AlBAs2 [P-4m2], -1.6% uniaxial strain along [001]
functional: MS2
calculated band gap: 1.0 eV

L12 HfIr3
functional: PET-OMAD-S (machine-learned potential)
lowest zone-center optical phonon frequency (negative if imaginary): 131.0 cm⁻¹

CuAl2Se3I [Cm]
functional: r2SCAN meta-GGA
hole effective mass (harmonic mean over directions): 1.098 m_e

B20 PtAl, ε_[111] = +1.2%, uniaxial
functional: MACE-MPA-0 (machine-learned potential)
ΔE vs. the undeformed cell: 1.168 meV/atom
uniaxial stress (tension positive): 2.095 GPa

TlPd5As [P4/mmm]
functional: r2SCAN meta-GGA
lowest zone-center optical phonon frequency (negative if imaginary): 77.49 cm⁻¹

Cs2TeN2 [R-3m]
functional: BEEF-vdW
mean atomic volume: 39 Å³/atom

ZrSeTe [C2/m], ε_[100] = +0.8%, uniaxial
functional: r2SCAN+rVV10
lowest zone-center optical phonon frequency (negative if imaginary): 64.68 cm⁻¹

Ti2MoRu [P4/mmm]
functional: TM
near-Fermi-level density of states (DOS, window half-width ≈ 0.2 eV): 0.810 states/eV per atom
mean carrier speed at the Fermi energy: 4.779 10⁵ m/s

Rb2Zn2OSe2 [C2/m], ε_[100] = +1%, uniaxial
functional: r2SCAN meta-GGA
mean atomic volume: 24 Å³/atom

V3Zn4 [P6/mmm]
functional: PET-MAD-S 1.6 (machine-learned potential)
formation energy: 0.2 eV per atom

CGe2Si5 [I-42m], under +2.25% shear between [110] and [001]
functional: r2SCAN meta-GGA
lowest zone-center optical phonon frequency (negative if imaginary): 157.8 cm⁻¹

IrCu3 [P63/mmc]
functional: r2SCAN meta-GGA
mean atomic volume: 12 Å³/atom

CsTaOBrCl3 [P1]
functional: r2SCAN+D3(BJ)
mean atomic volume: 27 Å³/atom

Pb5S4Te [R-3m], -1% biaxial strain in the (11-20) plane
functional: PET-OMat-S (machine-learned potential)
lowest zone-center optical phonon frequency (negative if imaginary): 15.06 cm⁻¹

Ag5Al [P4/mmm], at 6 GPa
functional: EAM (force field)
mean atomic volume: 16 Å³/atom

Ti4RuPd [P4/mmm]
functional: HISS
remark: without LO-TO splitting
top zone-centre optical mode: 367 cm⁻¹

VRuTaO6 [P42nm]
functional: AM05
calculated band gap: 0.0 eV

IrSb2 [Fm-3m]
functional: WC
formation energy: -0.2 eV per atom

PbB2SnO6 [R-3], ε_[0001] = +3%, uniaxial
functional: DFT (PBEsol)
mean atomic volume: 12 Å³/atom

rock-salt CaSe
functional: PET-OMAD-S (machine-learned potential)
isotropic average of the lattice thermal conductivity tensor at 300 K: 14.70 W/(m K)
isotopically pure lattice thermal conductivity κ_pure at 300 K, averaged over x, y and z: 15.84 W/(m K)

Nb4C3N [Fmm2]
functional: DFT (PBEsol)
mean atomic volume: 11 Å³/atom

Ti2Ag2C [R-3m]
functional: DFT (PBEsol)
near-Fermi-level density of states (DOS, window half-width ≈ 0.2 eV): 0.530 states/eV per atom
G_Hill: 62.77 GPa
polycrystalline Young's modulus (Hill): 162.6 GPa
second-order elastic constant C11: 236.8 GPa
second-order elastic constant C12: 74.81 GPa
second-order elastic constant C13: 88.31 GPa

KAgF2 [P63/mmc]
functional: optB88-vdW
CBM effective mass: 0.56 m_e

WP4 [C2/c]
functional: r2SCAN meta-GGA
remark: doubtful
room-temperature resistivity: 39 uOhm cm